Calculated properties

formula, space group, case, theory, remark, result
trigonal Hf3PtSe8, P-3m1, "neutral Hf self-interstitial (Hf_{i}), 36-atom supercell, referenced to the pure elements", PET-OMAD-S+D3(BJ) (machine-learned potential), -, defect formation energy -1.30 eV
rhombohedral La3ScO6, R-3, "neutral Sc-site vacancy (V_{Sc}) (site 1 of 2), cell size N_atoms = 40", SOGGA, -, cell spin magnetic moment 3 μ_B; maximum local spin moment 0.174 μ_B
tetragonal ordered Hf0.5Ti0.5FeIrGa, P-4m2, "neutral Ti-site vacancy (V_{Ti}), cell size N_atoms = 32", PBEsol, -, mean outward NN displacement Δr around the defect -0.061 angstrom; maximum host-atom displacement Δr_max 0.119 angstrom
orthorhombic ordered Ta0.5Nb0.5Pt2Al5, Cmmm, -, HSE06, "doubtful: the cells may differ in a second way, such as a distortion that only some of them made, so their differences needn't come from the stated change", ΔH_mix relative to NbPt2Al5 (I4/mmm) and TaPt2Al5 (I4/mmm) 7.708 meV atom⁻¹